CuRh2Zr (P4/mmm) by r²SCAN → ε2^inter(0.5 eV) 27, ε2^inter(0.75 eV) 24, ε2^inter(1 eV) 27, ε2^inter(1.25 eV) 17, ε2^inter(1.5 eV) 15, ε2^inter(2 eV) 27
Cd2MgO3 (Cc) by r²SCAN → bulk modulus B 112 GPa
Pa2CTe2 (C2/m) by r²SCAN → volume per atom 25.2 Å³/atom
IrKO3 (Pn-3) by r²SCAN → elastic stiffness constant C11 186 GPa, elastic stiffness constant C12 61.3 GPa, elastic stiffness constant C44 40.4 GPa
RhZn6 (Cmmm) by r²SCAN → modulus of elasticity in shear 54.6 GPa, tensile modulus 141 GPa, Poisson coefficient 0.29, crystal density 7.97 g cm⁻³, bulk modulus B 110 GPa, universal elastic anisotropy (AU) 0.40
CaCu3Ga2Ru2O12 (C2/m) by r²SCAN → electron density-of-states effective mass 0.96 m₀, CB effective density of states at 300 K 2.4e+19 cm^-3, CB1–CB2 separation within the CBM spin channel 0.25 eV, energy distance to the bottom of the conduction band of opposite spin 0.57 eV, effective mass (holes) 0.52 m₀, DOS effective mass m*_DOS (holes) 1.2 m₀
C15H13MnNO5 (P-1) by r²SCAN+rVV10 → magnetization M 0.00 μB per atom
HTe2U (R3m) by r²SCAN+rVV10 → energy offset ΔE to the next same-spin valence band 0.00 eV
Ag3GaLa2 (Pmm2) by r²SCAN → Vzz at the Ga nucleus 8.58 ×10²¹ V/m², Ga-site field-gradient asymmetry parameter 0.11, Ga NQCC (absolute value) 35.5 MHz, max. NQR freq. (Ga) 17.8 MHz
Bi2PPd8 (Immm) by r²SCAN → calculated Eg (with SOC) 0.00 eV
Cu2In5Y4 (P2/m) by r²SCAN → bulk modulus B 66 GPa
SSnY2 (R3m) by r²SCAN → volume-specific absorption cross-section σ_abs/V of a small sphere in H₂O (400–700 nm) 22 μm²/μm³, volume-specific absorption cross-section σ_abs/V of a small sphere in H₂O (700–1350 nm) 5.8 μm²/μm³
Pb2Pt3Se2 (Cmcm) by r²SCAN → ε2^inter(0.5 eV) 26, ε2^inter(0.75 eV) 27, ε2^inter(1 eV) 19, ε2^inter(1.25 eV) 19, ε2^inter(1.5 eV) 19, ε2^inter(2 eV) 19
CaCrO5Si (C2/c) by r²SCAN+U → dE_g/dP -0.1 meV/GPa, calculated band gap volume deformation potential 0.01 eV, calculated direct-gap volume deformation potential aV 0.08 eV, logarithmic volume derivative of the magnetic moment 0.50, bulk modulus B 141 GPa
Mn4Pd5Ag (Pmmm) by r²SCAN → Mn–Pd nearest-neighbor distance 2.67 Å, Pd–Ag nearest-neighbor distance 2.80 Å
AgMnO8S2 (C2/m) by r²SCAN+U → Ag 4d orbital occupancy per atom 9.9, occupied Ag 4d band center relative to the valence band maximum -0.95 eV, Mn 3d orbital occupancy per atom 4.9, occupied Mn 3d band center relative to the valence band maximum -4.20 eV, S 3p orbital occupancy per atom 1.2, occupied S 3p band center relative to the valence band maximum -7.35 eV